Compound; System; Theory; Remark; Activation barrier (from the start of the path) [eV]; Transition-state energy (relative to the separated reactants) [eV]; Overall barrier (largest rise from any state to a later one, desorption included) [eV]
α-cristobalite SiO2(101) with 4.9 single silanols per nm²; reaction O-H* + BCl3 + MeNH2 → O-BCl2* + MeNH2·HCl (first ligand exchange), 1.63 nm² cell; rev-vdW-DF2//r²SCAN+rVV10; "r2SCAN+rVV10 missed its lab check on barriers; a barrierless path may exist; a higher saddle may lie on the way; the saddle covers only a later part of the step"; 0.20; -2.33; 1.39